formula	system	theory	remark	mean bond length ⟨r⟩ of the stretching bonds [Å]
amorphous SiO2 surface with 4.1 OH groups per nm²	band of the Si-O stretch of OH bonded to Si (mixed with the bend of OH bonded to Si; motion of the slab's own bonds; the higher in wavenumber of 2 such; 2 modes per cell) at the reacting site after the step O-H* + Si(nPr)(OMe)3 → O-Si(OMe)3* + C3H8, 1.5 nm² cell	rev-vdW-DF2	one small patch, and a learned potential made the glass; the product may have lower forms	1.620